DFT results

With GGA-PBEsol, we obtain for the (11-20) surface of Sn2GeSi (space group R3m) (4.3 Å film, hydrogen-capped) a centre-to-centre vertical distance between the film's highest and lowest atoms other than hydrogen of 2.133 Å and a shortest distance between non-H atoms of 2.570 Å.